optB88-vdW//rev-vdW-DF2 predicts that the splitting of adsorbed CH2 into adsorbed CH and one hydrogen adatom on Si-terminated CoSi2(111) with silicon predeposited at an areal density of 16.1 atoms/nm² (1.12 nm² cell) (remark: not checked against measurements) has an energy of reaction with all species adsorbed separately of 0.62 eV.
DD-PBE0 + transition-state theory with r2SCAN prefactors gives oxygen vacancy (V_O) in amorphous gallium zinc oxide with Ga:Zn = 5:1 (174-atom sample no. 6) (remark: a learned potential made the glass; not checked against measurements) an effective activation energy of defect diffusion, charge state +2, 100 to 400 °C of 1.97 eV and a log10 of the Arrhenius prefactor of the diffusivity in cm²/s for charge +2 between 100 and 400 °C of 0.1.
LAK on r2SCAN geometries gives an O atom (bonded to 1 In and 2 Ga; 2.70 Å from the defect) at interstitial H (charge -1; as H on metal; nearest metals In at 1.8 Å, Ga at 2.7 Å, In at 2.9 Å, Ga at 3.3 Å and Ga at 3.7 Å) in non-crystalline In–Ga–Zn oxide with [In]:[Ga]:[Zn] = 2:2:1 (remark: such values missed their lab check; a learned potential made the glass; usually not the lowest form at this charge; includes a lasting rearrangement of the glass) a ¹⁷O C_Q of 5.62 MHz.
HSE06 ΔSCF predicts that a Ga atom (bonded to 4 N at 1.84 to 1.97 Å; 1.8 Å from the defect's centre; 1.5 Å into the GaN from the interface at the N face (000-1) of GaN) at an N dangling bond (backed by three Ga) (charge -1; 1.0 Å into the GaN from the interface at the N face (000-1) of GaN) in a stack of GaN/SiO2 heterostructure formed on the polar surfaces of GaN (remark: atoms' shifts narrowly missed their lab check; one small model of the interface) has a Ga 2p core-level shift relative to the same atom in the defect-free structure of -1.07 eV.
r2SCAN+rVV10 with HSE06 band edges + a polaron self-interaction correction gives an O_N center in h-boron nitride (remark: this method missed its lab check on levels) a zero-phonon line for hole capture in charge state 0 of 4.24 eV, a structural relaxation energy after a defect of charge 0 captures a hole of 1.58 eV, an avg. phonon energy (h⁺ capture at q = 0) of 97 meV, a lower limit on the Huang–Rhys factor for hole capture by a center of charge 0 of 16.4, a classical hole capture barrier (q = 0) of 1.12 eV and a photoluminescence linewidth at room temperature for recombination of a valence-band hole with the defect in charge state 0 of 0.94 eV.
r2SCAN+rVV10 predicts that Al6 cluster adsorbed on monolayer WS2 (lowest flat-lying form) has a d_min(Al-Al) in the cluster of 2.58 Å, a shortest distance to a surface S atom of 2.43 Å, a sum of the Hirshfeld spin moments of the cluster atoms of 1.1 Bohr magnetons and an adhesion energy relative to the free cluster frozen in its supported geometry (positive = bound) of 2.00 eV.
scalar-relativistic Hartree-Fock gives the Ne–Ge pair (neutral atoms, isolated) (lowest electronic state found, relative to the separate atoms) (remark: not checked against measurements) an E_int at R = 1 Å of 49.88 eV, an E_int at R = 1.1 Å of 30.36 eV, an E_int at R = 1.2 Å of 18.91 eV, an E_int at R = 1.3 Å of 12.08 eV, an E_int at R = 1.4 Å of 7.928 eV and an E_int at R = 1.5 Å of 5.344 eV.
scalar-relativistic LDA predicts that the H–F pair (neutral atoms, isolated) (lowest electronic state found, relative to the separate atoms) (remark: not checked against measurements) has an E_int at R = 0.6 Å of 0.915 eV, an E_int at R = 0.7 Å of -4.199 eV and an E_int at R = 0.8 Å of -6.327 eV.
RPA@PBEsol//r2SCAN+rVV10 gives Hf(NMe2)4 adsorbed on Ru(0001), with a quarter layer of O in hcp hollows (2×2) (coverage 0.99 per nm², intact) (remark: not checked against measurements) an adsorption energy (negative if bound) of -2.83 eV.
DFT-r2SCAN predicts that a vacancy of O in Si2N2O [Cmc21] (net spin 1 μB at charge +1 and 0 μB at charge 0) (remark: one charge is never the lowest (negative U); from an extrapolated curve; such barriers missed their lab check, and real ones can be far lower) has a ΔEb for hole capture, q = 0 (classical, from potential energy curves along the configuration coordinate) of 0.14 eV and a Marcus barrier for hole capture in charge state 0 of 0.17 eV.
r2SCAN ΔSCF on r2SCAN+rVV10 geometries predicts that a surface Hf atom (bonded to 4 F and 4 O; 2.2 Å below the adsorbate-free surface's top heavy atom) beside intact adsorbed Mo(CO)6 on fluorinated monoclinic HfO2(-111) with a surface F density of 18.3 × 10¹⁴ cm⁻² (coverage 0.76 per nm²) (remark: its lab check passed, but had no case like this; the surface is metastable, as it has a lower form; its calibration, in a metal, may not carry over; a bond of the surface opens; less sure, as electrons probably drifted into a level that the hole pulls down; less sure for a transition metal in a compound) has a Hf 4f7/2 core ionization energy (relative to the vacuum level of the surface with no adsorbate, calibrated using one experimental peak) of 24.78 eV.
r2SCAN on r2SCAN+rVV10 geometries gives intact adsorbed SiMe3(OEt) on α-cristobalite SiO2(101) surface with 4.9 single silanol groups per nm² (coverage 0.61 per nm²) a ΔE_vac relative to the adsorbate-free surface of -0.41 eV.
DD-r2SCAN predicts that a C_N center in aluminium nitride (net spin 1 μB at charge +4 and 0 μB at charge +3) (remark: it has rearranged away from the named sites; one charge is never the lowest (negative U); a lower electronic state was found; an unsure charge correction; such values missed their lab check) has an E_rel (q = +4, from the q = +3 geometry) of 1.39 eV, a Huang–Rhys S of the final charge state +4 after a vertical transition at the geometry of charge state +3 of 28, an effective phonon energy ħΩ in charge state +4, along the +4/+3 configuration coordinate of 45 meV, an E_rel (q = +3, from the q = +4 geometry) of 1.30 eV, a Huang–Rhys S of the final charge state +3 after a vertical transition at the geometry of charge state +4 of 31 and an effective phonon energy ħΩ in charge state +3, along the +4/+3 configuration coordinate of 37 meV.
optB88-vdW//rev-vdW-DF2 predicts that the reaction Mo(N(CH3)2)(NH3)* → Mo(N(CH3)2)* + NH3* on Mo/N-terminated β-Mo2N(001) (remark: the same calculation in rev-vdW-DF2 missed its lab check) has a forward activation barrier from the adsorbed reactant of 0.69 eV.
HSE06 ΔSCF on r2SCAN geometries gives an O atom (neighbours Zn at 1.91 Å (which has 4 O), In at 2.06 Å (5 O), In at 2.20 Å (6 O), Zn at 2.26 Å (5 O)) in non-crystalline In–Ga–Zn oxide with [In]:[Ga]:[Zn] = 5:1:6 (defect-free, quenched sample 2) (remark: not checked against measurements; a learned potential made the glass) an O 1s BE shift vs. mean O BE of the defect-free film of -0.29 eV.
DFT-r2SCAN predicts that a Zn atom (bonded to 4 O; 3.97 Å from the defect) at an O vacancy holding two H (charge 0; as two H on metals; the missing O was bonded to 3 In and 1 Zn; nearest metals In at 2.0 Å, In at 2.5 Å, Zn at 2.5 Å, In at 2.7 Å and In at 2.8 Å) in non-crystalline In–Ga–Zn oxide with [In]:[Ga]:[Zn] = 5:1:3 (remark: such values missed their lab check; a learned potential made the glass; includes a lasting rearrangement of the glass) has a nuclear quadrupole coupling constant C_Q of ⁶⁷Zn of 18.6 MHz and a η (EFG) of 0.12.
rev-vdW-DF2 predicts that atomic N on the Al-terminated θ-CuAl2(001) surface (the most weakly bound atom of an adsorbed layer of 5.5 N atoms/nm² (4 per cell), with the others left on the surface, most stable site) has a frequency ν of the softest of the three localized N modes with the host held fixed of 402 cm⁻¹, a wavenumber ν̃ of the second highest of three localised nitrogen vibrations in a static lattice of 550 cm⁻¹ and a largest of the three nitrogen vibration frequencies in the rigid-lattice approximation of 633 cm⁻¹.
one-shot HSE06 on r2SCAN+rVV10 orbitals and geometries predicts that a slab model of the monoclinic Hf0.5Zr0.5O2 (110) surface (P21/c, free-standing, 3 cation layers) (Hf and Zr in alternate planes, bare) (remark: not checked against measurements) has a parent-crystal ΔE vs. bulk monoclinic (P21/c) of 0.1 meV per cation.
r2SCAN+rVV10 gives a P_i center in zinc telluride a closest phosphorus–zinc distance, charge state +1 of 2.23 Å, a closest phosphorus–zinc distance, charge state 0 of 2.28 Å and a closest phosphorus–zinc distance, charge state -1 of 2.24 Å.
r2SCAN+rVV10 gives a vacuum-separated ZrO2 (101) slab containing 8 cation planes and constructed from the non-centrosymmetric orthorhombic structure (space group Pca2_1) (polar axis c, with 2 × (F⁻ added on the positive face and O replaced by F on the negative face) per 37 Å² cell) (remark: not checked against measurements; the k-mesh can miss a band edge) an electron affinity from the bulk CBM at the positive polar surface of 3.28 eV and a bulk-referenced electron affinity (negative polarization face) of 1.51 eV.
B2GP-PLYP-D3(BJ)//ωB97X-D3(BJ) gives the gas-phase dissociation As(OEt)2 → As(OEt) + OEt (remark: not checked against measurements; a structure keeps a stray imaginary mode) a bond cleavage energy at 0 K of 3.02 eV.
LAK + Boltzmann transport with a constant mean free path predicts that La4CoCd [#216] (r2SCAN structure) (remark: the same calculation in r2SCAN missed its lab check) has a Hall carrier concentration nH at 295 K (from the magnitude of the mean RH) of 0.515 ×10²² cm⁻³ and a Hall mobility μH at 295 K per nanometer of mean free path of 2.63 cm²/Vs.
ωB97M-V without VV10//ωB97X-D3(BJ) gives gaseous Pt(OH)2 (name: dihydroxoplatinum) (remark: not checked against measurements; a ground state's spin is unsure) a mean static electronic polarizability ⟨α⟩ of 7.14 Å^3.
RPBE ΔSCF on r2SCAN+rVV10 geometries gives a C atom (bonded to 3 H and C) of intact adsorbed EtOH on clean Mo(110) (coverage 0.89 per nm²) a C 1s binding energy (referenced to the Fermi level, calibrated to one measured line) of 285.65 eV.
r2SCAN+rVV10 predicts that charge-compensated Ca-doped tetragonal ZrO2 (P42/nmc) with Ca on 3.12% of cation sites and vacancies on 1.56% of O sites (clamped to the polar phase's (111) plane at -2% biaxial strain, in its own lowest orientation, one quasi-random Zr31CaO63 cell) (remark: this method missed its lab check) has an energy relative to the polar orthorhombic Pca2_1 film of -8.6 meV per formula unit.
transition-state theory on r2SCAN+rVV10 (no better than guessing on published processes) predicts that the initial uptake of HfI4 after the inhibitor bis(dimethylamino)dimethylsilane (100 Pa; a full layer wherever it stays) on bare Cu(111) versus amorphous HfO2 with 6.7 OH per nm² (precursor at 10 Pa) (remark: this method missed its lab check on sticking probabilities; first steps on ideal surfaces, not a film's selectivity; one patch of a glass that a learned potential made; this approach missed its lab check on selectivity; uptake on Cu(111) may be too high; uptake on HfO2 may be too high) has a log10 of the Cu(111)/HfO2 uptake rate ratio at 150 °C of 0.0, a log10 of the Cu(111)/HfO2 uptake rate ratio at 250 °C of 0.0 and a log10 of the Cu(111)/HfO2 uptake rate ratio at 350 °C of 0.0.
r2SCAN with HSE06 band edges gives a Ta_Ge center in α-quartz germanium oxide (remark: this method missed its lab check) a q_max (stable charge states) of 1 e and a minimum stable charge state of -1 e.
r2SCAN+rVV10 gives polar o-Hf0.5Zr0.5O2 co-doped on the cation sublattice with La (6.25%) and Ta (6.25%) ((001) film at -2% biaxial strain, one quasi-random Hf14Zr14La2Ta2O64 cell, single domain, axis 1 the long one and 3 along the polarization as counted from fluorite) (remark: not checked against measurements) a piezoelectric charge constant d33,f of a clamped film, perpendicular to the film plane of -2.86 pm/V.
r2SCAN ΔSCF on r2SCAN+rVV10 geometries gives a surface W atom (bonded to 10 W, and to O of the adsorbate; level with the adsorbate-free surface's top heavy atom; one of 2 alike) beside intact adsorbed acetone on clean W(110) (coverage 0.88 per nm²) (remark: its lab check passed, but had no case like this) a W 4f7/2 binding energy (referenced to the Fermi level, calibrated to one measured line) of 31.33 eV, a binding energy offset of the tungsten 4f7/2 photoemission peak from the substrate's own peak of -0.06 eV, a W 4f7/2 initial-state shift vs. the substrate line of 0.09 eV and a W 4f7/2 final-state shift vs. the substrate line of -0.15 eV.
ωB97M-V//ωB97X-D3(BJ) gives gaseous W(C6H6) (name: (benzene)tungsten) (remark: the singlet is spin-contaminated, so the true gap may differ much; a ground state's spin is unsure) a singlet–triplet splitting ΔEST (singlet minus triplet, no ZPE) of 0.08 eV.
HSE06 (partly with r2SCAN force constants) + T-matrix and Boltzmann transport gives a La_Zn center in zinc monoxide (charge +1, no free-carrier scattering, 1e20 defects/cm³, averaged over directions) (remark: the same calculation in r2SCAN missed its lab check on dopants that give free carriers; the defect's scattering is probably a little low) a LTC at room temperature with a 20 nm boundary MFP of 8.90 W m⁻¹ K⁻¹, a LTC at room temperature with a 100 nm boundary MFP of 14.9 W m⁻¹ K⁻¹ and a LTC at room temperature with a 1000 nm boundary MFP of 21.0 W m⁻¹ K⁻¹.
PBE0-D3(BJ)//ωB97X-D3(BJ) predicts that the gas-phase dissociation Et2O → CH3CH2OCH2CH2 + H (parent molecule: diethyl ether) (remark: not checked against measurements) has a bond cleavage energy at 0 K of 4.17 eV.